DFT results

amorphous gallium-zinc oxide (1:5 Ga:Zn), Zn atom (bonded to 4 O; 2.70 Å from the defect) at interstitial H (charge -1; as H on metal; nearest metals Zn at 1.5 Å, Zn at 2.0 Å, Zn at 2.7 Å, Zn at 2.8 Å and Zn at 3.0 Å) by DFT (r2SCAN) (remark: such values missed their lab check; a learned potential made the glass; usually not the lowest form at this charge) => ⁶⁷Zn C_Q 16.3 MHz, quadrupole asymmetry parameter η 0.34
amorphous gallium-zinc oxide (1:1 Ga:Zn), Zn atom (bonded to 3 O and 1 H; to 4 O without the defect; 2.05 Å from the defect) at an O vacancy holding two H (charge +2; as one H on metal and a hydroxyl; the missing O was bonded to 1 Ga and 2 Zn; nearest metals Ga at 1.7 Å, Zn at 2.1 Å, Zn at 2.1 Å, Zn at 2.9 Å and Zn at 3.8 Å) by HSE06 on r2SCAN geometries (remark: such values missed their lab check; a learned potential made the glass) => ⁶⁷Zn C_Q -33.2 MHz
amorphous indium-zinc oxide (2:1 In:Zn), Zn atom (bonded to 4 O; 3.63 Å from the defect) at interstitial H (charge -1; as H on metal; nearest metals In at 1.8 Å, In at 1.9 Å, Zn at 2.9 Å, In at 3.0 Å and In at 3.2 Å) by LAK on r2SCAN geometries (remark: such values missed their lab check; a learned potential made the glass; usually not the lowest form at this charge) => ⁶⁷Zn C_Q 20.0 MHz
amorphous In-Ga-Zn oxide (In:Ga:Zn = 1:1:4), Zn atom (bonded to 4 O; 2.97 Å from the defect) at an O vacancy holding two H (charge 0; as two H on metals; the missing O was bonded to 2 In and 2 Zn; nearest metals In at 2.0 Å, Zn at 2.1 Å, Zn at 2.2 Å, In at 2.9 Å and Ga at 3.1 Å) by HSE06 on r2SCAN geometries (remark: such values missed their lab check; a learned potential made the glass) => ⁶⁷Zn C_Q 19.5 MHz